Simulation summary

At the RPBE level, a single Al atom adsorbed on Au(111) (remark: the same calculation in r2SCAN+rVV10 missed its lab check on barriers) shows an adatom migration barrier for hopping in the most favorable direction of 0.053 eV and an activation energy for adatom exchange with a surface atom of 0.050 eV.

According to scalar-relativistic r2SCAN, an isolated pair of neutral Se and Te atoms (lowest electronic state found) has an excitation energy from the lowest to the next electron configuration found at 0.7 Å of 0.70 eV.